Formula; Symmetry; System; Method; Remark; Formation enthalpy [eV]
In7AlN8; Cm; neutral vacancy on the nitrogen sublattice (site 1 of 6), 32-atom supercell, elemental reference states; DFT (PBEsol); -; 1.9
Al6P5As; Pmm2; neutral P vacancy (site 2 of 3), 24-atom cell, from the pure elements; PBE+D3; doubtful: it includes the strain energy of another functional's geometry; 4.4
WMo2Si6; C222; neutral vacancy on the tungsten sublattice, 36-atom supercell, elemental reference states; DFT (PBEsol); -; 2.7
Zr3NbC4; R-3m; neutral niobium-on-zirconium antisite defect (site 2 of 2), 32-atom supercell, elemental reference states; MACE-MPA-0 (machine-learned potential); -; 0.6
face-centered cubic magnesium metal; -; neutral oxygen interstitial defect, 27-atom supercell, elemental reference states; DFT (PBEsol); -; -4.1
Zr6AlSn; Pm-3; neutral vacancy on the tin sublattice, 32-atom supercell, elemental reference states; DFT (PBEsol); -; 4.1
Ga6P2AsSb3; Pm; neutral vacancy on the gallium sublattice (site 1 of 6), 24-atom supercell, elemental reference states; MACE-MPA-0 (machine-learned potential); -; 1.3
ScGaN2; R-3m; neutral vacancy on the scandium sublattice, 28-atom supercell, elemental reference states; SCAN; doubtful: it includes the strain energy of another functional's geometry; 9.1